Within r2SCAN+rVV10, the reaction O-ZnMe* + H2O → O-Zn(OH)* + CH4 (co-reactant's ligand exchange; following O-H* + ZnMe2 → O-ZnMe* + CH4; the grafted Zn is bonded to one O and two OH of the surface) on β-phase Ga₂O₃(010) surface after hydroxylation, with areal densities of 5.8 nm⁻² for terminal OH and 5.8 nm⁻² for bridging OH (1.37 nm² supercell) is found to have a product-state bond length of the newly formed Zn–O bond of 1.96 Å.